| crystal | symmetry | theory | result | lab value |
|---|---|---|---|---|
| Br6 Cu1 Mn1 Rb2 | No. 139 | r2SCAN+U+rVV10 | magnetisation μ$_{0M}$ 0.16 T; spin polarization ratio at the Fermi level 100 % | - |
| Ba6 In2 O1 Pt1 | No. 225 | DFT (r2SCAN) | magnetisation μ$_{0M}$ 0.054 T; spin polarization ratio at the Fermi level -64 % | - |
| Sr2Ni2Au | Immm | DFT (r2SCAN) | magnetisation μ$_{0M}$ 0.010 T; spin polarization ratio at the Fermi level -8 % | - |
| As1 Cl12 Rb4 Rh1 | No. 123 | r2SCAN+rVV10 | magnetisation μ$_{0M}$ 0.006 T; spin polarization ratio at the Fermi level -47 % | - |
| Cr3 Mg1 O24 S3 Se3 | No. 1 | r2SCAN+U | magnetisation μ$_{0M}$ 0.21 T | - |
| La5Au2Ga | I4/mcm | DFT (r2SCAN) | magnetisation μ$_{0M}$ 0.047 T; spin polarization ratio at the Fermi level 8 % | - |
| Cd1 Cs1 F6 Rb2 | No. 2 | DFT (r2SCAN) | magnetisation μ$_{0M}$ 0.054 T; spin polarization ratio at the Fermi level -100 % | - |
| LiGd2RhO6 | P21/c | DFT (r2SCAN) | magnetisation μ$_{0M}$ 1.22 T; spin polarization ratio at the Fermi level 100 % | - |
| Ni6Cu2Al | P42/mnm | DFT (r2SCAN) | magnetisation μ$_{0M}$ 0.24 T; spin polarization ratio at the Fermi level -51 % | - |
| LiCrP2O7 | P21 | r2SCAN+U | magnetisation μ$_{0M}$ 0.28 T | - |
| Ce2Ni7-type Gd$_{2}$Co$_{7}$ | - | DFT (r2SCAN) | magnetisation μ$_{0M}$ 0.38 T; spin polarization ratio at the Fermi level 68 % | Gd2Co7 (phase not stated): saturation moment per atom = 0.267 μB |
| Co3 Ga1 Ta2 | No. 194 | DFT (r2SCAN) | magnetisation μ$_{0M}$ 0.89 T; spin polarization ratio at the Fermi level 11 % | - |